{"compound": "OOH adsorbed on the Rh(111) surface precovered with 3.0 × 10^14 PF3/cm²", "system": "1.01 nm² of surface per periodic cell", "method": "RPBE//rev-vdW-DF2", "remark": "the same calculation in rev-vdW-DF2 missed its lab check on clean surfaces; an adsorbed state may be short-lived", "formation energy relative to H2O(g) and H2(g) [eV]": 3.76}
{"compound": "amorphous phase of In-Ga-Zn-O with 2:1:3 cation stoichiometry", "system": "O atom (bonded to 2 In, 1 Ga and 1 Zn at 1.84 to 2.39 Å), defect-free, melt-quenched sample 7", "method": "r2SCAN with semicore states", "remark": "such values missed their lab check; a learned potential made the glass", "NQCC C_Q for ¹⁷O [MHz]": -3.82}
{"compound": "HfO2", "space_group": "Pca2_1", "system": "C–N defect pair (C_O–N_O), charge 0, spin 1/2, on the O site with 4 Hf at a mean 2.18 Å and the O site with 4 Hf at a mean 2.18 Å, about C1 symmetry, nucleus: Hf with 6 O at 2.07 to 2.22 Å and 1 C at 2.37 Å, 2.37 Å from the atom with the most spin", "method": "DFT-HSE06", "remark": "the electron may be partly the host's own", "N↑ − N↓ in the atom's Voronoi cell [electrons]": 0.060, "s contribution to the site's PAW-sphere spin magnetisation [electrons]": 0.002, "p-orbital spin population in the atom's PAW sphere [electrons]": 0.003, "integrated d spin density inside the atomic PAW sphere [electrons]": 0.047}
{"compound": "Mo", "space_group": "Im-3m", "system": "ordered alloy with Sc on 1 of 16 Mo sites, neutral Mo15Sc cell of symmetry Pm-3m", "method": "RPBE", "mean a-axis lattice parameter in terms of the host cell [Å]": 3.189}
{"compound": "reaction Ni(iPr-amd)2* → Ni(iPr-amd)* + iPr-amd* on Al/Ni-terminated NiAl(110) precovered with 2.4 CH3 per nm²", "system": "1.64 nm² cell, iPr-amd: N,N'-diisopropylacetamidinate", "method": "rev-vdW-DF2", "remark": "this method missed its lab check on clean surfaces' barriers; the clean surface was searched harder than the layer; only an estimate, as no saddle converged; it binds differently on the clean surface", "transition-state destabilisation relative to the clean surface, both energies referenced to the gas (positive = less stable) [eV]": 0.07}
{"compound": "(101)-oriented alpha-cristobalite SiO2 with 4.9 Q3 Si-OH surface sites per nm²", "system": "band of the rock of CH3 bonded to Ga (the lower in wavenumber of 2 such; 2 modes per cell) at the reacting site after the step Hf-O-H* + GaMe3 → Hf-O-GaMe2* + CH4 (earlier: HfCl4 binds at O-H and loses Cl as HCl, then H2O replaces the grafted group's Cl with OH, releasing HCl (three times)), cell covering 1.6 square nanometres", "method": "rev-vdW-DF2", "remark": "such values missed their lab check in r2SCAN+rVV10; the product may have lower forms", "intensity-weighted average harmonic wavenumber [cm^-1]": 685}
{"compound": "AbbA BccB-stacked parallel GaSe bilayer", "system": "under a normal load of 4 GPa, stacking sequence read from the bottom, uppercase = anion", "method": "optB86b-vdW", "remark": "not checked against measurements", "VBM relative to the vacuum level above [eV]": -5.416, "EC − E_vac,top [eV]": -4.207}
{"compound": "wurtzite GaN", "space_group": "P63mc", "system": "F on N's site next to Zn on Ga's site, in its lowest form at each charge", "method": "DFT-r2SCAN", "remark": "not checked against measurements", "charge-state -1 relaxation volume, Fermi level pinned to the valence band edge [Å^3]": 6.1, "relaxation volume in charge state -1 with the Fermi level at the conduction band minimum [Å^3]": 0.4, "gradient of formation energy against tensile biaxial strain, (001) plane, charge -1, p-type limit (EF at VBM) [meV/%]": -15, "lowest slope of formation energy vs. tensile strain among defect orientations, uniaxial stress along [100], charge -1, Fermi level at the valence band maximum [meV/%]": -47, "max. dE_f/dε over orientations (uniaxial stress ∥ [100], tensile ε > 0, q = -1, EF = E_VBM) [meV/%]": 56}
{"compound": "clean Si(001)-(2×1) under −3.0% biaxial strain", "system": "neutral Te atom on Si's site, cell cross-section 2.22 nm² parallel to the surface", "method": "RPBE//r2SCAN+rVV10", "remark": "r2SCAN+rVV10 missed its lab check; includes a rearrangement of the surface; may include the trapping of the dopant's carrier", "E_seg, 9th → 1st (outermost) layer (negative if favorable) [eV]": -3.39, "E_seg, 9th → 4th layer, under a dimer row (negative if favorable) [eV]": -0.97}
{"compound": "bilayer of PtSSe (Se-Pt-S from the bottom) on ZrS2 in AbC BaC stacking", "system": "sites labeled bottom to top, uppercase for anions and lowercase for cations, strained to the same lattice parameter", "method": "rev-vdW-DF2", "remark": "not checked against measurements; sensitive to the choice of valence shells", "ΔE vs. AbC AcB stacking [meV per unit cell]": 19.06, "perpendicular distance between facing atomic planes of neighbouring layers [Å]": 3.059}
{"compound": "a shorted capacitor of wurtzite Al0.67Sc0.33N (0001) between Ti-ended TiN(111) electrodes", "system": "8 cation planes thick, ordered alloy with zigzag chains of the rarer cation, rock-salt TiN strained to fit the film, abrupt single-domain model, with 1 N removed and 1 O added for each outermost cation at its top interface, polarized toward the top interface", "method": "LDA on r2SCAN+rVV10 geometries", "remark": "not checked against measurements; the electrode is strained by up to 5.6%; a band edge is near the Fermi level in r2SCAN+rVV10, so carriers may spill into the film", "change in conduction band offset at the top electrode relative to the stoichiometric interface [eV]": -1.54}
{"compound": "3C-SiC", "space_group": "F-43m", "system": "B–B defect pair (B_C–B_C), 3C polytype, charge -1, spin 1/2, about C2v symmetry, nucleus: Si with 3 C at 1.89 to 1.91 Å and 1 B at 1.96 Å, 1.96 Å from the atom with the most spin, mean of 2 alike", "method": "DFT-HSE06", "remark": "the isotropic part lacks core polarization", "²⁹Si principal hyperfine coupling constant (smallest in magnitude) [MHz]": -45.3, "intermediate-magnitude principal value of the ²⁹Si hyperfine tensor [MHz]": -47.4, "²⁹Si HF tensor principal value Aii (largest in magnitude) [MHz]": -83.0}
{"compound": "amorphous phase of In-Ga-Zn-O with 1:1:4 cation stoichiometry", "system": "Zn atom (neighbours O at 1.92, 1.94, 2.01 and 2.05 Å; nearest metal Zn at 2.90 Å), defect-free, melt-quenched sample 5", "method": "DFT-r2SCAN", "remark": "not checked against measurements; a learned potential made the glass", "initial-state ΔBE(Zn 1s) vs. the Zn mean in the defect-free film [eV]": -0.13}
{"compound": "hexagonal BN", "system": "C–Si defect pair (C_N–Si_B), at the measured lattice, charge +1, spin 1/2, about Cs symmetry, nucleus: N with 3 B at 1.43 to 1.46 Å, 2.47 Å from the atom with the most spin, mean of 2 alike", "method": "r2SCAN on HSE06 geometries", "e²Qq/h (¹⁴N) [MHz]": -0.55, "N↑ − N↓ in the atom's Voronoi cell [electrons]": 0.037}
{"compound": "amorphous InGaZnO4", "system": "O atom (bonded to 3 In and 1 Ga; 3.07 Å from the defect) at an O vacancy holding two H (charge 0; as one H on metal and a hydroxyl; the missing O was bonded to 3 In; nearest metals In at 2.0 Å, In at 2.2 Å, In at 2.3 Å, Zn at 3.0 Å and In at 3.2 Å)", "method": "LAK on r2SCAN geometries", "remark": "such values missed their lab check; a learned potential made the glass; includes a lasting rearrangement of the glass", "NQCC C_Q for ¹⁷O [MHz]": 2.73}
{"compound": "hexagonal MoTe2", "system": "H interstitial (H_i)", "method": "r2SCAN+rVV10", "hydrogen Bader net charge at a total defect charge of +1 [e]": -0.37, "hydrogen Bader net charge at a total defect charge of 0 [e]": -0.33}
{"compound": "ordered Hf0.5Zr0.5O2", "space_group": "Pc", "system": "N substituting for O (N_O), O site, 2 Hf + 2 Zr neighbours at a mean 2.19 Å, net moment 1 μB at charge +6 and 0 μB at charge +5", "method": "DD-r2SCAN", "remark": "it has rearranged away from the named sites; one charge is never the lowest (negative U); an unsure charge correction; a lower structure may be missing", "ΔQ (+6/+5) [amu^½ Å]": 3.60, "ΔR_max between charge states +6 and +5 [Å]": 0.18}
{"compound": "a-Ni48Al12N40", "system": "melt-quenched, FM initial guess, clamped nuclei, spin channels combined in parallel", "method": "r2SCAN + Kubo-Greenwood on PBEsol geometries", "remark": "the same calculation in PBEsol missed its lab check on glasses; spin mixing could raise it; the true value may be far higher, owing to localization; some light atoms bonded to each other; partly a metal with trapped N2 molecules; its elements have begun to separate, so it may depend on the cell's size; not fully relaxed; this functional tends to overestimate metals' moments; a learned potential made the glass", "residual resistivity [μΩ·cm]": 359}
{"compound": "Nb2N", "space_group": "P-31m", "system": "interstitial F, under 1 bar each of HF and H2, if no compound forms", "method": "r2SCAN+rVV10 on rescaled r2SCAN geometries", "remark": "not checked against measurements", "common logarithm of the equilibrium F-to-host atom ratio in solid solution at 100 °C": -29.9, "common logarithm of the equilibrium F-to-host atom ratio in solid solution at 400 °C": -18.9, "common logarithm of the equilibrium F-to-host atom ratio in solid solution at 800 °C": -13.6}
{"compound": "indium zinc oxide (amorphous, 2 In per 1 Zn)", "system": "In atom (bonded to 5 O; 3.96 Å from the defect) at interstitial H (charge +1; as a hydroxyl; nearest metals Zn at 2.4 Å, In at 2.6 Å, In at 2.8 Å, In at 2.8 Å and In at 3.4 Å)", "method": "HSE06 on r2SCAN geometries", "remark": "such values missed their lab check, which had only other elements; a learned potential made the glass; includes a lasting rearrangement of the glass", "¹¹⁵In NMR quadrupolar coupling parameter C_Q [MHz]": 189}
{"compound": "diffusion of subsurface S toward the Si-terminated NiSi2(111) surface", "system": "sulfur at 2.0 atoms/nm², resurfacing from the most favorable site at most 2.58 Å deep to the most favorable surface site", "method": "RPBE + harmonic transition-state theory on rescaled rev-vdW-DF2 geometries and vibrations", "remark": "not checked against measurements; a host atom moved far off its site; metastable, as a structure with a displaced host atom lies lower; the saddle leads to a state with a displaced host atom", "log₁₀(k/s⁻¹) at 200 °C": 12.0, "log₁₀(k/s⁻¹) at 300 °C": 12.2, "log₁₀(k/s⁻¹) at 400 °C": 12.4}
{"compound": "bare Ir(111)", "system": "ordered monolayer of the thiol C11H24S (R-SH → RS* + ½ H2, R = undecyl), 5.24 molecules per nm², 1 per cell", "method": "rev-vdW-DF2", "remark": "this kind of calculation missed its lab check; such tilts were far too large", "tail tilt angle θ from the surface normal [degrees]": 3}
{"compound": "hydroxylated α-Al2O3 (0001) slab with 15.3 bridging OH per square nanometre", "system": "one impact of a neutral 50 eV Ar atom, impinging normally, impact parameters 1.44 Å (H, 0.8 Å above the top) and 0.95 Å (O, at the top), slab 0 K, depth below the host's uppermost atom, negative if above", "method": "r2SCAN molecular dynamics", "remark": "the total energy wasn't well conserved; one trajectory, not a mean", "projectile's kinetic energy 0.8 fs into the simulation [eV]": 50.03, "projectile's kinetic energy 5 fs into the simulation [eV]": 49.97, "projectile's kinetic energy 9.2 fs into the simulation [eV]": 49.11, "projectile's kinetic energy 13.4 fs into the simulation [eV]": 44.29, "projectile's kinetic energy 17.8 fs into the simulation [eV]": 32.80, "projectile's kinetic energy 18.7 fs into the simulation [eV]": 30.45}
{"compound": "(2×2) reconstruction of clean InAs(111)B", "system": "reaction AsH2C(CH3)3(g) → AsHC(CH3)3* + H* (dissociative adsorption) at two atoms of one trimer (bare As and bare As), cell cross-section 1.92 nm² parallel to the surface", "method": "transition-state theory on rev-vdW-DF2//r2SCAN+rVV10", "remark": "r2SCAN+rVV10 missed its lab check on barriers", "common logarithm of the rate constant in s⁻¹ for the adsorbed reactant to cross the barrier at 400 °C": 0.4, "common logarithm of the rate constant in s⁻¹ for the adsorbed reactant to cross the barrier at 550 °C": 2.7, "common logarithm of the rate constant in s⁻¹ for the adsorbed reactant to cross the barrier at 700 °C": 4.3}
{"compound": "H transfer from adsorbed CH3C(CH2)NCHCH to the Ni/Si-terminated NiSi(010) surface (unit cell with b < a < c) to give CH2C(CH2)NCHCH* and H*", "method": "harmonic transition-state theory on RPBE//rev-vdW-DF2", "200 °C forward rate constant, log10(k/s⁻¹)": 3.6, "300 °C forward rate constant, log10(k/s⁻¹)": 5.1, "400 °C forward rate constant, log10(k/s⁻¹)": 6.2, "common logarithm of the rate constant of the back reaction in s⁻¹ per site, at 300 °C and unit coverages": 5.8}
{"compound": "bixbyite Y2O3", "system": "N–Si defect pair (N_O–Si_Y), charge +2, C1 symmetry, local vibrational mode: the 3rd highest of 5, mainly a stretch of O-Si", "method": "RPBE at r2SCAN's lattice", "remark": "its lab check passed, but had no case like this", "wave number within the harmonic approximation [cm^-1]": 770}
{"compound": "the transition state of the gas-phase protolysis MoBr4 + HCl → MoBr3Cl + HBr", "system": "triplet path", "method": "ωB97X-D3(BJ)", "d(Mo–Br) of the breaking bond [Å]": 2.52, "breaking-bond Mo-Br MBO": 0.89, "d(H–Cl) of the breaking bond [Å]": 1.32, "breaking-bond H-Cl MBO": 0.85, "Mo-Cl distance (forming bond) [Å]": 2.52, "BO_Mayer(Mo–Cl) of the forming bond": 0.53}
{"compound": "bixbyite In2O3", "space_group": "Ia-3", "system": "Mn on In's site, on the In site with 6 O neighbours at a mean 2.19 Å, net spin 3 μB at charge +1 and 4 μB at charge 0, in a metastable form at charge +1", "method": "DD-r2SCAN", "remark": "such barriers missed their lab check, and real ones can be far lower", "Marcus electron-capture barrier, q = +1 [eV]": 0.03}
{"compound": "the reaction SiF4* → SiF3* + F* on Ru/Si-terminated CsCl-type RuSi(110) precovered with 3.1 Cl per nm²", "system": "0.97 nm² cell", "method": "r2SCAN+rVV10//rev-vdW-DF2", "remark": "the same calculation in rev-vdW-DF2 missed its lab check on clean surfaces' barriers; DFT didn't follow the whole path; it binds differently on the clean surface", "transition-state destabilisation relative to the clean surface, both energies referenced to the gas (positive = less stable) [eV]": -0.17}
{"compound": "gallium zinc oxide (amorphous, 1 Ga per 1 Zn)", "system": "O atom (bonded to 2 Ga and 1 Zn; to 2 Ga and 2 Zn without the defect; 2.86 Å from the defect) at an O vacancy holding two H (charge 0; as two H on metals; the missing O was bonded to 2 Ga and 1 Zn; nearest metals Ga at 1.7 Å, Ga at 2.9 Å, Ga at 3.1 Å, Zn at 3.6 Å and Ga at 3.7 Å)", "method": "DFT-r2SCAN", "remark": "such values missed their lab check; a learned potential made the glass; includes a lasting rearrangement of the glass", "NQCC C_Q for ¹⁷O [MHz]": -2.83, "asymmetry ηQ of the quadrupole coupling tensor": 0.89}
{"compound": "platinum cluster (n = 4) on a bare RuAl(110) substrate", "system": "not reacted with the substrate", "method": "RPBE", "remark": "the same calculation in r2SCAN+rVV10 missed its lab check; a larger cell may hold a lower, longer shape", "relative energy of the upright or heaped isomer with respect to the flat-lying isomer [eV]": 1.18}
{"compound": "a single Ge adatom on TiN(111), with a full layer of NH in the places of the next N", "method": "RPBE", "remark": "not checked against measurements; an idealized termination", "Ead, free-atom reference (negative for exothermic adsorption) [eV]": -2.499}